First-principles data

formula; system; functional; remark; log10 of the prefactor in s⁻¹ (including the zero-point term, 25 °C); log10 of the rate constant in s⁻¹ (once the molecule is beside the bond, 400 °C); log10 of the rate per bond in s⁻¹ (in equilibrium with the gas at 1 bar, 400 °C); log10 of the prefactor in s⁻¹ (including the zero-point term, 400 °C); log10 of the rate constant in s⁻¹ (once the molecule is beside the bond, 900 °C); log10 of the rate per bond in s⁻¹ (in equilibrium with the gas at 1 bar, 900 °C)
amorphous GeSe2; reaction Ge-Se + NH3 → Ge-NH2 + H-Se of one molecule with one Ge-Se bond, at one 2.4 Å bond picked for a low transition state, with the attacked Ge bonded to 4 Se, and the leaving Se to 2 Ge at an angle of 79° to the bond; transition-state theory on r2SCAN+rVV10; "not checked against measurements; a learned potential made the glass; a higher saddle may lie on the way; no tunnelling or back reaction"; 15.2; 8.0; 4.0; 13.9; 10.2; 5.0